1. glassy InGaZnO$_{4}$, O atom (bonded to 4 In; 3.55 Å from the defect) at an O vacancy (charge 0; the missing O was bonded to 2 In and 2 Zn; nearest metals In at 1.7 Å, Zn at 1.8 Å, In at 2.4 Å, Ga at 3.0 Å and Zn at 3.5 Å): HSE06 on r2SCAN geometries (remark: such values missed their lab check; a learned potential made the glass; includes a lasting rearrangement of the glass) C_Q (e²qQ/h) of ¹⁷O -2.54 MHz